[r2SCAN+D3(BJ)] AlAsSiSe (P3m1): maximum phonon frequency at Γ (simulation cell) = 503.0 1/cm
[DFT-r2SCAN] HgAl₂Se₂ (C2/m): maximum phonon frequency at Γ (simulation cell) = 460.8 1/cm
[PBEsol+SOC] NaLi₂Bi (Immm) (remark: doubtful: differences from other cells or methods may come from unequal k-meshes, smearings or other settings): maximum phonon frequency at Γ (simulation cell) = 308.1 1/cm
[rigid-ion Morse (force field)] Sr₂CaMgO₄ (I-4m2): maximum phonon frequency at Γ (simulation cell) = 534.7 1/cm